First-principles data

r2SCAN+rVV10 gives a freestanding (001)-oriented tetragonal HfO₂ (P42/nmc) thin film with a thickness of 8 cation layers (both surfaces with 2 × (2 F in place of one O) per 25 Å² cell each, indexed to a 3.6 Å × 3.6 Å × 5.2 Å cell) (remark: not checked against measurements; the film left that phase as it relaxed, and what it became depends on the search) an excess stress per surface in the direction of the 5.04 Å cell edge (positive values tensile) of -5.41 N/m, an excess stress per surface transverse to the 5.04 Å cell edge (positive values tensile) of 1.01 N/m and an abs. excess shear stress (per face, along the 5.04 Å cell axis) of 0.03 N/m. r2SCAN+rVV10 predicts that a freestanding (101)-oriented Hf₀.₅Zr₀.₅O₂ thin film 8 cation layers thick, cut from the ferroelectric orthorhombic Pca2_1 phase (polar c axis, alternating Hf/Zr planes, 3 × (O → NH) per 37 Å² surface cell on each side) (remark: not checked against measurements; includes the effect of the field from its faces' net charge; it may have no barrier to the lower form; only metastable) has an excess stress per surface in the direction of the 5.04 Å cell edge (positive values tensile) of -4.37 N/m, an excess stress per surface transverse to the 5.04 Å cell edge (positive values tensile) of 2.00 N/m and an abs. excess shear stress (per face, along the 5.04 Å cell axis) of 1.89 N/m.